Computed values

gaseous AsH2(hmds), name: (bis(trimethylsilyl)amino)arsine by ωB97M-V//ωB97X-D3(BJ) -> As(4p) character of the attached electron's orbital after anion fragmentation 66 %, N(2p) character of the attached electron's orbital after anion fragmentation 23 %, r_rms of the excess-electron orbital (fragmented anion) 2.2 Å